Computed values

SrCoAl6 (space group P4/mmm, #123); PET-OMat-S (machine-learned potential); incompressibility 67 GPa
HfMoSi2C4 (space group P3m1, #156), +2% equibiaxial strain in (0001); DFT (r2SCAN); cell volume per atom 12.7 Å³/atom